Simulation summary

crystal  symmetry  case  functional  remark  result
Nb  -  (001) film, approximately 14 Å thick, with Mo on the outermost Nb sites  r2SCAN  -  electronic DOS in a window of about ±0.2 eV centered on the Fermi energy 0.783 states/eV per atom
WMo₆  I4/mmm  -  PBEsol  -  electronic DOS in a window of about ±0.2 eV centered on the Fermi energy 0.610 states/eV per atom; arithmetic mean of the Voigt and Reuss shear moduli 130.4 GPa; Young's modulus E in the Hill approximation 339.7 GPa; elastic constant C11 504.9 GPa; elastic constant C12 176.8 GPa; elastic constant C13 177.3 GPa
MoCo₃ (1 0 0)  Pmmn  film 4.0 angstroms in thickness  r2SCAN  doubtful  electronic DOS in a window of about ±0.2 eV centered on the Fermi energy 0.922 states/eV per atom; spin polarization ratio near the Fermi energy -10.09 %; maximum local spin moment 1.432 Bohr magnetons
ScGeSe (1 0 0)  P4/nmm  film 11.0 angstroms in thickness  PBEsol  doubtful  electronic DOS in a window of about ±0.2 eV centered on the Fermi energy 0.306 states/eV per atom
La₄RuIr (1 0 0)  Cmmm  film 4.7 angstroms in thickness  PBEsol  doubtful  electronic DOS in a window of about ±0.2 eV centered on the Fermi energy 1.140 states/eV per atom
Ta₃Al (0 0 1)  Cmcm  film 4.7 angstroms in thickness  r²SCAN+SOC  -  electronic DOS in a window of about ±0.2 eV centered on the Fermi energy 1.155 states/eV per atom
Mg2Ru2P  P4/mbm  -  r2SCAN  -  electronic DOS in a window of about ±0.2 eV centered on the Fermi energy 0.299 states/eV per atom
Mn₃Ni (101̄0)  P6₃/mmc  film 4.3 angstroms in thickness  r2SCAN  -  electronic DOS in a window of about ±0.2 eV centered on the Fermi energy 1.057 states/eV per atom
Sr₂RuGa₃ (101̄0)  P6₃/mmc  film 9.9 angstroms in thickness  r²SCAN+rVV10  -  electronic DOS in a window of about ±0.2 eV centered on the Fermi energy 0.568 states/eV per atom
MgInAl  P4/nmm  (100) surface, 10.8 Å film  LDA  -  electronic DOS in a window of about ±0.2 eV centered on the Fermi energy 0.530 states/eV per atom
WCu₄Al₃  -  (110) film, slab thickness of about 8 Å  HSE06  -  electronic DOS in a window of about ±0.2 eV centered on the Fermi energy 0.171 states/eV per atom
WReS₂Se₂  Cm  sheet, 2L  LDA  -  electronic DOS in a window of about ±0.2 eV centered on the Fermi energy 0.402 states/eV per atom
Ti4NbRu5  P4/mmm  -  r²SCAN-L  -  electronic DOS in a window of about ±0.2 eV centered on the Fermi energy 0.406 states/eV per atom
TiIrZn₂ (1 1 0)  F4̄3m  film 6.5 angstroms in thickness  HISS+SOC  doubtful: the cell's symmetry or starting geometry may have kept it from a lower structure  electronic DOS in a window of about ±0.2 eV centered on the Fermi energy 0.567 states/eV per atom
kotulskite (PdTe)  P6₃/mmc  -  r2SCAN  -  electronic DOS in a window of about ±0.2 eV centered on the Fermi energy 0.517 states/eV per atom; ⟨v_F⟩ 5.780 10⁵ m/s
Y₂CuGa  P4/mmm  -  r²SCAN+SOC  -  electronic DOS in a window of about ±0.2 eV centered on the Fermi energy 0.612 states/eV per atom; ⟨v_F⟩ 3.995 10⁵ m/s
Sc₂Ni₂Si (0 1 0)  C2/c  film 5.0 angstroms in thickness  HSE06  -  electronic DOS in a window of about ±0.2 eV centered on the Fermi energy 0.502 states/eV per atom
UPS  P4/nmm  (100) surface, 9.3 Å film  r2SCAN  -  electronic DOS in a window of about ±0.2 eV centered on the Fermi energy 0.619 states/eV per atom; spin polarization ratio near the Fermi energy 67.38 %; maximum local spin moment 2.458 Bohr magnetons
Ca₅Zn₄Ga (1 0 1)  P4/mmm  film 3.5 angstroms in thickness  SG4  doubtful  electronic DOS in a window of about ±0.2 eV centered on the Fermi energy 1.035 states/eV per atom
BaInP (1 1 0)  P4/nmm  film 9.6 angstroms in thickness  HSE06  -  electronic DOS in a window of about ±0.2 eV centered on the Fermi energy 0.202 states/eV per atom
SrIrBN (1 0 0)  P4/nmm  film 13.1 angstroms in thickness  optB88-vdW  -  electronic DOS in a window of about ±0.2 eV centered on the Fermi energy 0.478 states/eV per atom
Y₅IrZn₄ (1 1 0)  P4/mmm  film 4.9 angstroms in thickness  PBEsol  -  electronic DOS in a window of about ±0.2 eV centered on the Fermi energy 1.031 states/eV per atom
Co2PtNi2  -  (10-11) film, about 9 Å thick (on the ordered crystal's own axes)  LDA  -  electronic DOS in a window of about ±0.2 eV centered on the Fermi energy 1.404 states/eV per atom; spin polarization ratio near the Fermi energy -70.57 %; maximum local spin moment 1.871 Bohr magnetons
IrAl₃ (1 0 0)  P4₂/mnm  film 6.5 angstroms in thickness  PBEsol  -  electronic DOS in a window of about ±0.2 eV centered on the Fermi energy 0.445 states/eV per atom
D019 Ti₃Sn (101̄1)  P6₃/mmc  film 10.3 angstroms in thickness  HISS  -  electronic DOS in a window of about ±0.2 eV centered on the Fermi energy 0.641 states/eV per atom
TiPt₂Cu  P4/mmm  -  optB88-vdW  -  electronic DOS in a window of about ±0.2 eV centered on the Fermi energy 0.394 states/eV per atom; ⟨v_F⟩ 4.936 10⁵ m/s
Mg3Zn2In  -  (110) film, about 9 Å thick (on the ordered crystal's own axes), with Li for the outermost Mg  HSE06  -  electronic DOS in a window of about ±0.2 eV centered on the Fermi energy 0.298 states/eV per atom
WTi₃Mo₂C₆ (1 0 0)  C2/m  film 9.2 angstroms in thickness  r²SCAN+SOC  -  electronic DOS in a window of about ±0.2 eV centered on the Fermi energy 0.385 states/eV per atom
Pd₂NiTe₂  Ibam  -  HSE06  -  electronic DOS in a window of about ±0.2 eV centered on the Fermi energy 0.465 states/eV per atom
ScNi2Cu4  I4/mmm  -  r2SCAN  -  electronic DOS in a window of about ±0.2 eV centered on the Fermi energy 0.528 states/eV per atom
LaPdGe₂ (0 0 1)  Cmcm  film 4.4 angstroms in thickness  HISS  -  electronic DOS in a window of about ±0.2 eV centered on the Fermi energy 0.563 states/eV per atom
Sc₅Co (1 0 0)  C2/m  film 20.3 angstroms in thickness  r²SCAN+rVV10  -  electronic DOS in a window of about ±0.2 eV centered on the Fermi energy 1.245 states/eV per atom